Computed values

Crystal	Symmetry	Method	Result
AcIr2Zn4(100)	P42/mnm, No. 136	r2SCAN	surface energy σ 1.2 J/m2
L12 Ni3Sn	Pm-3m, No. 221	r2SCAN	transport spin polarization (negative if minority spins dominate) 0.00 %; minimum directional plasma frequency 1.74 eV; max. eigenvalue of the ω_p tensor 1.74 eV; electron mean free path–resistivity product λρ_0 30.3 10⁻¹⁶ Ω m²; resistivity–mean free path product along the most favorable axis 30.3 10⁻¹⁶ Ω m²; product of bulk resistivity and mean free path along the least favourable axis 30.3 10⁻¹⁶ Ω m²